DFT results

Task: estimate the r2SCAN+rVV10 result for thallium indium gallium telluride (Tl2InGaTe4) (space group I-42m).
Answer: average QTAIM atomic volume of Tl 29.1 Å³, average QTAIM atomic volume of In 22.1 Å³, average QTAIM atomic volume of Ga 17.2 Å³ and average QTAIM atomic volume of Te 39.1 Å³

Task: estimate the r2SCAN result for LaAgMo2O8 (silver lanthanum molybdate) (space group I-4).
Answer: bulk modulus K 82 GPa

Task: estimate the r2SCAN+rVV10 result for Sb3Se4 (space group C2/m) (remark: metallic, and in good metals electrons carry most of the heat).
Answer: Pugh's ratio B/G 2.48, v_l 2.86 km/s, shear wave velocity 1.46 km/s, mean sound velocity v_m 1.64 km/s, T_D 162 K and κ_L,min 0.35 W/m·K

Q: What does r2SCAN give for lanthanum rhodium germanide (LaRh5Ge2) (space group Immm)?
A: The interband ε_2 at 3 eV is 14 and the interband ε_2 at 5 eV is 7.1.

Task: estimate the r2SCAN result for Cs2PbF6 (space group P-3m1).
Answer: average QTAIM atomic volume of Cs 33.8 Å³, average QTAIM atomic volume of Pb 12.9 Å³ and average QTAIM atomic volume of F 16.4 Å³

Task: estimate the r2SCAN shifted to the HSE06 gap result for MgAg2SiSe3S (space group Cm).
Answer: n_∞ 2.41, high-frequency dielectric constant ε_∞ 5.83, index of refraction at 589 nm 2.64, birefringence in the long-wavelength limit 0.126, birefringence at 589 nm 0.114 and E_onset (direct absorption, α = 1/μm) 2.09 eV

Task: estimate the r2SCAN+U result for ULiIBr4 (space group C2/m).
Answer: d_NN(Li–Br) 2.51 Å, d_NN(U–Br) 2.75 Å and d_NN(U–I) 3.11 Å

Q: What does r2SCAN give for vanadium chromium phosphide (VCrP) (space group P-62m)?
A: The absolute value of eQV_zz/h at the chromium nucleus is 10.4 MHz and the maximum chromium nuclear quadrupole resonance (NQR) frequency is 5.23 MHz.

Q: What does r2SCAN give for ordered YSn0.5Si0.5 (space group Amm2)?
A: The N(E_F) is 0.46 per eV per atom.

Q: What does r2SCAN give for lanthanum palladium silicide (La2Pd12Si7) (space group P-3)?
A: The calculated VBM–CBM gap is 0.0 eV.

Q: What does r2SCAN give for intermetallic HfZr2Al (space group P4/mmm)?
A: The interband ε_2 at 0.5 eV is 68, the interband ε_2 at 0.75 eV is 60, the interband ε_2 at 1 eV is 53, the interband ε_2 at 1.25 eV is 39, the interband ε_2 at 1.5 eV is 32 and the interband ε_2 at 2 eV is 23.

Q: What does r2SCAN give for iridium aluminum boride (Ir2AlB2) (space group I4/mmm)?
A: The atomic volume is 11 A^3/atom.

Task: estimate the r2SCAN+U result for lithium thallium uranium chloride (LiTl2UCl6) (space group P2_1/c).
Answer: opposite-spin valence band edge below the VBM 2.61 eV and energy of the other spin channel's band edge above the conduction band minimum 0.11 eV

Task: estimate the r2SCAN result for intermetallic V3W2Cr4 (space group P-3m1).
Answer: interband ε_2 at 3 eV 25 and interband ε_2 at 5 eV 16

Q: What does r2SCAN+rVV10 give for sodium silver plutonium selenide (Na3AgPu2Se6) (space group C2/m)?
A: The m_e* (DOS) is 11 m0, the N_C (300 K) is 8.6e+20 per cm³, the ΔE to next CB (same spin) is 0.00 eV, the effective hole mass is 2.0 m0, the valence band DOS mass is 3.2 m0 and the effective density of states for holes at room temperature is 1.4e+20 per cm³.

Task: estimate the r2SCAN result for intermetallic Ca3Pt2Ga9 (space group Immm).
Answer: interband ε_2 at 3 eV 14 and interband ε_2 at 5 eV 6.9